Computed values

[r²SCAN+rVV10] W (110), bare, tetrakis(ethylmethylamido)hafnium adsorbed on a full inhibitor layer of (dimethylamino)trimethylsilane (bound by SiMe3(NMe2) → SiC5H14N* + ½ H2; 2.0 per nm²), less one molecule per cell,, 1.48 nm² periodic slab model: shortest Hf–W distance between the molecule and the surface (Hf in the molecule, W in the surface) = 3.16 Å, shortest N–W distance between the molecule and the surface (N in the molecule, W in the surface) = 2.27 Å, height of the precursor Hf atom above the topmost heavy atom of the undisturbed layer = -1.9 Å, Q_Bader(adsorbate) = -0.31 e